CsIO3 [R3m]; DFT-PBEsol; static dielectric constant 7.3
CsK2BiF6 [R3], at 3 GPa; DFT (r2SCAN); static dielectric constant 5.9
LaLu3Se4F4 [Imm2], on the lattice of LaLu3S4F4; DFT (r2SCAN); static dielectric constant 17.0
ordered Mg1.5Zn0.5SnO4 [P-3m1]; DFT-PBEsol; static dielectric constant 17.2
Mg3HfZr2N6 [C2/m]; DFT-PBEsol; static dielectric constant 47.1
LuScTa2O8 [C2], on the lattice of YLuTa2O8; DFT (r2SCAN); static dielectric constant 31.4
Ba2NF [R-3m], at 8 GPa; DFT-PBEsol (remark: doubtful); static dielectric constant 88.1
Cs2TeO4 [I-42m]; DFT-PBEsol; static dielectric constant 4.5
CaTl2I4 [C2/m], -3.6% uniaxial strain along [010], other dimensions held; DFT-PBEsol; static dielectric constant 12.5
ordered Mg0.5Zn0.5RbF3 [Fm-3m]; DFT-PBEsol; static dielectric constant 7.2
LuSbO4 [P2/c]; DFT-PBEsol; static dielectric constant 16.2
Be3ZnSe3Te [Pm]; DFT-PBEsol; static dielectric constant 8.9
BaZnO2 [P3121], -3.6% uniaxial strain along [0001], other dimensions held; DFT (r2SCAN); static dielectric constant 12.3
antiferroelectric KCN, +6.75% shear strain between [001] and [100]; r²SCAN+D3(BJ); static dielectric constant 4.3; vs measured: unstrained KCN (Fm-3m): static permittivity 6.15 (298 K, at 2 MHz)
ordered Zn2AsI0.5Br0.5 [I-4], -1.6% biaxial strain in the (100) plane; DFT-PBEsol (remark: doubtful); static dielectric constant 13.9
Ruddlesden–Popper Cs2PbCl2I2; DFT-PBEsol (remark: doubtful: two programs disagree under PBEsol); static dielectric constant 11.2
ordered CaMg2S0.5Se2.5 [P-1]; DFT (r2SCAN); static dielectric constant 20.9
AgScGeO4 [I-4], on the lattice of AgAlGeO4; DFT-PBEsol; static dielectric constant 8.5
Ga2Se2Te [I41md], -1% uniaxial strain along [001]; DFT (r2SCAN); static dielectric constant 8.8
Rb2CdF2Cl2 [I4/mmm], at 6 GPa; DFT-PBEsol; static dielectric constant 5.7
ordered Al1.5In0.5SSe2 [P1]; DFT (r2SCAN); static dielectric constant 9.6
SrMg2Se3 [Immm], on the lattice of CaMg2Se3; DFT-PBEsol; static dielectric constant 19.0
K2MgH4 [I4/mmm]; DFT-PBEsol; static dielectric constant 7.7
ordered Mg0.2Cd0.8S0.6Te0.4 [I-4m2]; DFT-PBEsol (remark: doubtful); static dielectric constant 10.2